DFT results

hybrid DFT (HSE06) gives N interstitial in a TiN(001)/amorphous Ta2O5/TiN(001) stack containing 5.2 additional O per nm² (interface 1, 0.8 Å from the electrode's surface plane, 8.6×10¹³ /cm²) (remark: one site in one model) an electrons donated by the defect to the electrode (Bader) of -0.89 and a nitrogen Bader charge of -0.91 e.